Computed values

Formula & Space group & System & Method & Remark & Result \\
\hline
HfSiO$_{4}$ & I4$_{1}$/amd & H interstitial, charge -1, atom: Si with 1 H at 1.60 Å and 4 O at 1.66 to 1.72 Å, 1.6 Å from the defect & PBEsol ΔSCF on r²SCAN geometries & such values missed their lab check; the frozen core may make Si's shifts 10 to 20% too large & Si 2p core-level shift relative to the perfect crystal -0.67 eV \\
(110)Si/SiO$_{2}$ structure & - & Si atom (bonded to 3 O at 1.62 to 1.64 Å and 1 Si at 2.41 Å; 1.2 Å from the defect's centre; 2.6 Å into the amorphous SiO2 from the interface) at an O vacancy (charge 0; 3.4 Å into the amorphous SiO2 from the interface) in a stack & r²SCAN ΔSCF on HSE06 geometries & atoms' shifts narrowly missed their lab check; one small model of the interface; the frozen core made Si's shifts 12% too large in test molecules; includes this model's interface dipole & Si 2p core-level shift relative to the mean binding energy inside defect-free Si 3.15 eV \\
SiO2 on Si3N4 & - & Si atom (bonded to 1 O at 1.70 Å and 1 N at 1.71 Å with an angle of 104°; 0.0 Å from the defect's centre; 0.2 Å into the amorphous Si3N4 from the interface) at a Si dangling bond (backed by two N and one O) (charge -1; 0.2 Å into the amorphous Si3N4 from the interface) in a stack & HSE06 ΔSCF & atoms' shifts narrowly missed their lab check; one small model of the interface; the frozen core made Si's shifts 12% too large in test molecules & Si 2p core-level shift with respect to the mean binding energy in the interior of a-Si$_{3}$N$_{4}$ without the defect -1.38 eV \\
diamond cubic Si & Fd$\bar{3}$m & substitutional Ga impurity paired with a substitutional In impurity, charge 0, atom: Si with 3 Si at 2.32 to 2.36 Å and 1 In at 2.51 Å, 2.5 Å from the defect & HSE06 ΔSCF on r²SCAN geometries & such values missed their lab check; one k-point can split like atoms by about 0.3 eV; the frozen core may make Si's shifts 10 to 20% too large & Si 2p core-level shift relative to the perfect crystal -0.40 eV \\
amorphous SiO2 between Ru(0001) electrodes with 1.1 more O per nm² & - & Si atom (bonded to 3 O at 1.60 to 1.62 Å and 1 F at 1.61 Å; bonded to the added F; 2.9 Å into the amorphous SiO2 from the electrode's outer plane) at F on O's site (2.4 Å into the amorphous SiO2 from the electrode's outer plane) in a stack & LAK ΔSCF on r²SCAN geometries & atoms' shifts narrowly missed their lab check; one small model of the interface; the frozen core made Si's shifts 12% too large in test molecules & Si 2p core-level shift (CLS) referenced to the same atom in the defect-free cell 1.35 eV \\
HfO$_{2}$-on-SiO$_{2}$ dielectric stack on the (110) surface of silicon & - & Si atom (bonded to 3 Si at 2.37 to 2.39 Å; 3.8 Å from the defect's centre; 0.3 Å into the Si from the Si/SiO2 interface at the channel's lower face) at interstitial H (charge -1; 2.3 Å into the amorphous SiO2 from the SiO2/HfO2 interface nearest the channel's lower face) in a stack & HSE06 ΔSCF & atoms' shifts narrowly missed their lab check; one small model of the interface; a bond of the stack has broken; the frozen core made Si's shifts 12% too large in test molecules & Si 2p core-level shift (CLS) referenced to the same atom in the defect-free cell -1.50 eV \\
β-Ga$_{2}$O$_{3}$ & C2/m & Si substituting for Ga paired with a native O interstitial, charge -1, on the Ga site with 4 O at 1.84 to 1.87 Å, atom: Si with 5 O at 1.70 to 1.78 Å, part of the defect & HSE06 ΔSCF on r²SCAN geometries & such values missed their lab check; the frozen core may make Si's shifts 10 to 20% too large & Si 2p core-level shift with respect to Si_Ga in the +1 charge state -1.11 eV \\
(001)Si/Si$_{4}$O$_{5}$N$_{2}$ structure & - & Si atom (bonded to 2 O at 1.61 Å, 1 N at 1.72 Å and 1 S at 2.12 Å; bonded to the added S; 2.8 Å into the amorphous Si4O5N2 from the interface) at an N dangling bond (backed by two Si) with S in place of the N (charge 0; 4.8 Å into the amorphous Si4O5N2 from the interface) in a stack & HSE06 ΔSCF & atoms' shifts narrowly missed their lab check; one small model of the interface; the frozen core made Si's shifts 12% too large in test molecules & Si 2p core-level shift (CLS) referenced to the same atom in the defect-free cell -0.03 eV \\
alpha-quartz SiO2 & P3221 & C on O's site, charge +2, atom: Si with 3 O at 1.57 to 1.78 Å and 1 C at 1.93 Å, part of the defect & HSE06 ΔSCF on r²SCAN geometries & such values missed their lab check; the frozen core may make Si's shifts 10 to 20% too large & Si 2p core-level shift relative to the perfect crystal 2.39 eV \\
HfO$_{2}$/SiO$_{2}$ on strained Si$_{0.75}$Ge$_{0.25}$(001) lattice-matched in plane to Si & - & Si atom (bonded to 1 H at 1.50 Å, 2 O at 1.63 to 1.64 Å and 1 Ge at 2.43 Å; bonded to the added H; 0.4 Å into the amorphous SiO2 from the Si0.75Ge0.25/SiO2 interface at the channel's upper face) at interstitial H (charge -1; 1.4 Å into the amorphous SiO2 from the Si0.75Ge0.25/SiO2 interface at the channel's upper face) in a stack & r²SCAN ΔSCF on HSE06 geometries & atoms' shifts narrowly missed their lab check; one small model of the interface; the alloy is an ordered stand-in; the frozen core made Si's shifts 12% too large in test molecules & Si 2p core-level shift (CLS) referenced to the same atom in the defect-free cell -0.30 eV \\
monoclinic ZrO$_{2}$ & - & Si substituting for Zr paired with a native O interstitial, charge -2, on the O site with 3 Zr at 2.05 to 2.16 Å, atom: Si with 4 O at 1.63 to 1.68 Å, part of the defect & PBEsol ΔSCF on r²SCAN geometries & such values missed their lab check; the frozen core may make Si's shifts 10 to 20% too large & Si 2p core-level shift with respect to Si_Zr in the 0 charge state -0.47 eV \\
SiO$_{2}$ on Si$_{0.75}$Ge$_{0.25}$(001) pseudomorphic to Si & - & Si atom (bonded to 1 O at 1.66 Å, 1 Ge at 2.32 Å and 2 Si at 2.33 to 2.60 Å; 1.4 Å from the defect's centre; 0.9 Å into the Si0.75Ge0.25 from the interface) at an O vacancy (charge 0; 0.3 Å into the Si0.75Ge0.25 from the interface) in a stack & r²SCAN ΔSCF on HSE06 geometries & atoms' shifts narrowly missed their lab check; one small model of the interface; the alloy is an ordered stand-in; the frozen core made Si's shifts 12% too large in test molecules & Si 2p binding energy shift referenced to the average in the interior of defect-free Si$_{0.75}$Ge$_{0.25}$ 0.91 eV \\
SiO$_{2}$ on (1$\bar{1}$00)-oriented SiC (4H polytype) & - & Si atom (bonded to 3 O at 1.62 to 1.63 Å and 1 C at 1.87 Å; 0.5 Å into the amorphous SiO2 from the interface) in a stack & HSE06 ΔSCF & atoms' shifts narrowly missed their lab check; one small model of the interface; the frozen core made Si's shifts 12% too large in test molecules; includes this model's interface dipole & Si 2p binding energy shift relative to the average inside the 4H-SiC 1.62 eV \\
4H-SiC & P63mc & interstitial O, 4H polytype, charge -2, atom: Si with 1 O at 1.77 Å and 4 C at 1.95 to 1.98 Å, 1.8 Å from the defect & HSE06 ΔSCF on r²SCAN geometries & such values missed their lab check; the frozen core may make Si's shifts 10 to 20% too large & Si 2p XPS chemical shift vs. the equivalent site in the defect-free crystal -0.82 eV; Si 2p binding energy minus its site-averaged value in the defect-free lattice -0.80 eV \\
(001)Si/Si$_{3}$N$_{4}$ structure & - & Si atom (bonded to 4 N at 1.70 to 1.78 Å; 3.1 Å from the defect's centre; 1.6 Å into the amorphous Si3N4 from the interface) at interstitial H (charge +1; 1.5 Å into the amorphous Si3N4 from the interface) in a stack & PBEsol ΔSCF on HSE06 geometries & atoms' shifts narrowly missed their lab check; one small model of the interface; the frozen core made Si's shifts 12% too large in test molecules & Si 2p core-level shift (CLS) referenced to the same atom in the defect-free cell 0.35 eV; ΔE$_{B}$^initial(Si 2p) vs. the same atom without the defect 0.36 eV; final-state term of ΔE$_{B}$(Si 2p) relative to the same atom in the defect-free model -0.01 eV \\
a-SiO$_{2}$/(010) β-Ga$_{2}$O$_{3}$ heterostructure & - & Si atom (bonded to 4 O at 1.60 to 1.64 Å; 6.0 Å into the amorphous SiO2 from the interface) in a stack & r²SCAN ΔSCF on HSE06 geometries & atoms' shifts narrowly missed their lab check; one small model of the interface; the frozen core made Si's shifts 12% too large in test molecules & Si 2p core-electron binding energy shift (ΔCEBE), with the a-SiO$_{2}$ interior average set to zero -0.25 eV \\